{"formula": "Cu3Gd11CeSrO24", "sg": "P1", "xc": "HSE06 hybrid DFT", "formation energy [eV/atom]": -2.89}
{"formula": "Mn3Al2B2", "sg": "Cmmm", "xc": "r2SCAN meta-GGA", "surface energy of the lowest termination of the easiest face [J/m²]": 1.45, "share of Al in the easiest face as seen from above [%]": 91}
{"formula": "ordered Mg0.4Cd0.2Zn0.4S", "sg": "Pmm2", "xc": "r2SCAN meta-GGA", "density [g/cm³]": 3.43, "energy above competing phases [meV/atom]": 25, "cohesive energy [eV/atom]": 3.42}
{"formula": "Pd5Au4Sn", "sg": "P4/m", "xc": "r2SCAN meta-GGA", "net magnetic moment [μB/atom]": 0.00}